Calculated properties

RPBE on rescaled PBEsol geometries predicts that decohesion at a (0001) layer of chromium atoms substituting for cobalt in Co (No. 194) (4.78 Cr per nm² or 1 per 4 primitive cells of the plane, neutral cell, cut between atomic planes 1.98 Å apart) (remark: not checked against measurements) has a change in the rigid work of separation per Cr atom (from the pure crystal's) of 0.05 eV, a peak traction (in rigid separation, estimated at PBEsol's peak opening) of 28.6 GPa and a relative change in the peak traction (from the pure crystal's, estimated at PBEsol's peak opening) of -1.2 %.